Within optB88-vdW//r²SCAN+rVV10, the reaction Cl* + SiMe3(NMe2) → NMe2* + SiMe3Cl (SiMe3(NMe2) = (dimethylamino)trimethylsilane) on Cl-covered α-cristobalite SiO2(101) (Cl coverage 4.9 nm⁻²) (simulation cell cross-section 1.63 nm²) (remark: r2SCAN+rVV10 missed its lab check on barriers) is found to have a surface reaction barrier starting from the adsorbed state of 1.64 eV and a ΔETS (vs. separated reactants) of 1.06 eV.
The etch step (*Si)SiF3 + HF(g) + HF(g) → *SiH + HF(g) + SiF4(g) (HF breaking the last Si-Si back bond, with a second HF as the proton's relay; once the site has reacted with 2 HF) on Si(110) with a single hydrogen atom chemisorbed on each first-layer silicon atom (supercell cross-section 1.25 nm²) was studied in RPBE//r²SCAN+rVV10 (remark: r2SCAN+rVV10 missed its lab check on barriers), where its E_act (adsorbed reactants → TS) equals 2.04 eV and its transition state energy ETS referenced to the free reactants equals 1.84 eV.